At the r2SCAN on r2SCAN+rVV10 geometries level, a Co atom (bonded to 4 C and Co, and to 2 Al of the surface) of intact adsorbed dicobalt hexacarbonyl tert-butylacetylene on bare, unpassivated (110) RuAl (at a coverage of 1.00/nm²) (remark: partly dissociated, with a bond stretched by over 18%; at best metastable, as a reacted form is lower) shows a Co Bader charge (ground state) of 0.30 e, a Bader charge on Co in the core-hole state, including the charge of the hole of 0.24 e and an extra electrons in the adsorbate's Bader volumes with the core hole relative to the ground state (overestimate of charge transfer) of 0.94. At the r2SCAN meta-GGA level, cobalt interstitial in amorphous TiSi2O6 (total cell charge +2, mean over cells of the lowest-energy site) (remark: a learned potential made the glass) shows a Bader charge of Co of 1.39 e and a total spin magnetic moment of 3 Bohr magnetons.